Computed values

Formula, Space group, System, Theory, Result
(101)-oriented chalcopyrite AgAlSe₂ surface, -, -, r²SCAN, surface energy 0.41 J m⁻²
Ti2BN, Pmmm, -, revTPSS, calculated energy band gap 0.00 eV
MgHg2CdTe4, I-42m, (102) surface, r2SCAN+rVV10, surface energy 0.34 J m⁻²
Ba₄Ir₆O₁₉, "I23, no. 197", -, r²SCAN, ρ_calc 7.94 g/cm3; energy above the lowest-energy combination of other phases -9 meV/atom; E_coh 5.19 eV per atom; total density of states (TDOS) at EF 0.28 per eV per atom